amorphous InGaZnO4, O atom (bonded to 1 In, 1 Ga and 1 Zn at 1.83 to 2.06 Å), defect-free, quenched sample 5 by HSE06 on r2SCAN geometries (remark: such values missed their lab check; a learned potential made the glass; the sign means little, as η is near 1) → ¹⁷O NMR quadrupolar coupling parameter C_Q -4.80 MHz